First-principles data

* GaAlAs2 (P-4m2) with Cd on 6.25% of the Ga sites (6.8×10²⁰ cm⁻³), ordered alloy, periodic array of neutral dopants, at the undoped r2SCAN lattice, no spin-orbit coupling: TASK on r²SCAN geometries (remark: not checked against measurements) shift on doping of the lowest level into which the conduction band edge splits 0.036 eV, spectral weight of the lowest level into which the conduction band edge splits 49 %, shift on doping of the second-lowest level into which the conduction band edge splits 0.085 eV, spectral weight of the second-lowest level into which the conduction band edge splits 33 %, shift on doping of the third-lowest level into which the conduction band edge splits 0.501 eV, spectral weight of the third-lowest level into which the conduction band edge splits 10 %
* C(100)-(2×1):H diamond, singly H-terminated dimer atoms, etch step (*C)2(*CH)CH + Br(g) → (*C)2(*CH)C• + HBr(g) (Br• taking H), 1.01 nm² cell: HSE06-D3(BJ)//r²SCAN+rVV10 (remark: this method missed its lab check on barriers; no saddle was found; semilocal DFT tends to lower or remove radicals' barriers; the gas has taken charge in one state, which semilocal DFT tends to put too low) activation barrier (from the adsorbed state) 1.23 eV